Compound; System; Functional; Remark; Result
a bilayer of MoSSe (Se-Mo-S from the bottom) on WSe2 midway between AbA BaB and AbA CbC stacking; sites lettered from the bottom, anions in capitals, strained to a common lattice; HSE06-D3(BJ) on r2SCAN+rVV10 geometries; "not checked against measurements; sensitive to the layer spacing, which this method didn't relax"; total energy relative to the AbA BaB configuration 41.09 meV per unit cell
a bilayer of H-WSTe (Te-W-S from the bottom) on MoSe2 midway between AbA BaB and AbA CbC stacking; sites lettered from the bottom, anions in capitals, strained to a common lattice; optB86b-vdW; "not checked against measurements; sensitive to the choice of valence shells"; "total energy relative to the AbA BaB configuration 34.08 meV per unit cell; vertical distance between the nearest atomic planes of adjacent layers 3.512 Å"